DFT results

4H-carborundum, O on the C site, 4H stacking, hexagonal C position, uncharged defect, O relaxed off-centre
functional: HSE06 (partly with r2SCAN force constants) + T-matrix
remark: not checked against measurements; from a small supercell, whose images affect the defect strongly
lowest resonant phonon-scattering frequency (sharp or broad, from the scattering phase shifts): 4.2 THz